Simulation summary

Task: estimate the r²SCAN+rVV10 result for Ag₂CuSbTe₄ (space group I4̄2m) (+2% uniaxial strain along [100], other dimensions held).
Answer: calculated bandgap energy 0.00 eV

Q: What does PET-MAD-S 1.6+D3(BJ) (machine-learned potential) give for Cd₅ZnSeS₃Te₂ (space group Cm)?
A: The volume is 27.4 Å^3/atom.

Q: What does rVV10 give for Cu₂CrS₄ (space group I4̄2m) (at 2 GPa)?
A: The volume is 18.9 Å^3/atom.

Q: What does HSE06 give for zinc-blende CdTe (space group F4̄3m) (+4.5% shear strain between [001] and [110])?
A: The calculated minimum direct energy gap is 1.380 eV, the strain energy is 4.578 meV per atom and the shear stress component is 0.921 GPa.
Experimentally, unstrained CdTe (zincblende, F-43m) has a band gap of 1.43 eV (298 K).

Q: What does PBEsol give for CoNiP (space group P4/nmm)?
A: The incompressibility is 227 GPa.

Q: What does MEAM (force field) give for D1a WNi₄ (-1.2% uniaxial strain along [110]) (remark: without LO-TO splitting)?
A: The maximum zone-center phonon frequency (no LO-TO splitting) is 311 cm-1.

Task: estimate the HSE06 result for LaAg2Pt3 (space group Cmmm).
Answer: formation energy -0.62 eV/atom

Q: What does r²SCAN+D3(BJ)-ATM give for K₃LuTa₂O₈ (space group P3̄m1) (on the lattice of K3LuV2O8)?
A: The lowest q = 0 optical phonon frequency ν_opt (minus sign if imaginary) is -58.58 cm-1, the ε_∞ (isotropic average) is 3.187, the long-wavelength refractive index n_∞ averaged over polarisation directions is 1.785 and the signed birefringence (n_ε − n_ω) is 0.060.